First-principles data

Q: What does r2SCAN give for the (10-10) face of Sc2ZrO [P6_3/mmc] (film thickness 13.6 Å)?
A: The work function is 2.94 eV.

Task: estimate the PBEsol result for As substituting for Se in MgCd2S2Se [Imm2] (1 in 5) (remark: doubtful).
Answer: calculated widest gap near the Fermi level 0.769 eV